Simulation summary

Calculations on rhombohedral FeBiO3 (R3c) (applied [0001]–[11-20] shear of +5.4%) with DFT (PBEsol) (remark: doubtful: two programs disagree under PBEsol) yield a CBM effective mass of 4.34 m_e. Calculations on Zr2HfS5Te (P1) (+2% biaxial strain in (001), no Poisson relaxation) with r2SCAN+D3(BJ) (remark: doubtful) yield a CBM effective mass of 0.75 m_e. Calculations on ordered GeS0.5Se0.25Te0.25 (R3m) with DFT (r2SCAN) yield a CBM effective mass of 0.27 m_e. Calculations on TaNa3F8 (C2/c) (-1% (100) biaxial strain) with DFT (PBEsol) (remark: doubtful) yield a CBM effective mass of 7.00 m_e. Calculations on Cs2Ca2H2Cl3F (Cmme) with TM yield a CBM effective mass of 0.59 m_e. With r2SCAN+rVV10, we obtain for CSe2 (Pa-3) a CBM effective mass of 1.74 m_e. With PBEsol+D3, we obtain for Na2CdSTe (P3m1) a CBM effective mass of 0.13 m_e. Calculations on Sn2TiSSe5 (P3m1) with SCAN (remark: doubtful) yield a CBM effective mass of 0.81 m_e. Calculations on C5H13Cl3N2Zn (P21) (at 2 GPa) with rVV10 yield a CBM effective mass of 1.26 m_e. With hybrid DFT (HSE06), we obtain for Cs4Ag2AsSb (Amm2) a CBM effective mass of 0.33 m_e. With DFT (r2SCAN), we obtain for ZrAg3KSe2S2 (Cmm2) (+1% (001) biaxial strain) a CBM effective mass of 0.31 m_e. Calculations on C8H7ClO2Ru (P-1) (+3% (001) biaxial strain) with r2SCAN+D3(BJ) (remark: doubtful) yield a CBM effective mass of 2.97 m_e. With TASK, we obtain for ZnHF (Pmn21) (fixed MgHF cell) a CBM effective mass of 0.35 m_e. Calculations on 1T-Sc2CCl2 (P-3m1) with r2SCAN+SOC yield a CBM effective mass of 0.58 m_e. Calculations on ordered CdAl0.5In1.5Se4 (R-3m) with r2SCAN+rVV10 yield a CBM effective mass of 0.08 m_e. Calculations on ZnSrGe2O6 (R-3) with SOGGA yield a CBM effective mass of 0.36 m_e. With DFT (PBEsol), we obtain for Al4Ga2P5As (Cm) (+3% (001) biaxial strain) a CBM effective mass of 0.38 m_e. With HSE06+D3(BJ), we obtain for Ag2N2C2SO (Pm) a CBM effective mass of 0.74 m_e. Calculations on WS2 (P-6m2) (+1.5% biaxial strain in (0001), no Poisson relaxation) with HSE06+D3 yield a CBM effective mass of 0.38 m_e. With HLE17, we obtain for H2Ca2O3 (P-3m1) (ε_[11-20] = -1.6%, uniaxial) (remark: doubtful) a CBM effective mass of 0.98 m_e. Calculations on C4H11NO2 (P21/c) with r2SCAN+D3(BJ) yield a CBM effective mass of 1.14 m_e. With DFT (r2SCAN), we obtain for SnSrS2 (R-3m) a CBM effective mass of 0.29 m_e. With DFT (PBEsol), we obtain for ordered Mg0.25Cd0.5Hg0.25S (I-42m) (ε_[100] = +1.6%, uniaxial) a CBM effective mass of 0.14 m_e. Calculations on Ag2Ca2STeF2 (P4mm) with r2SCAN+rVV10 yield a CBM effective mass of 0.33 m_e.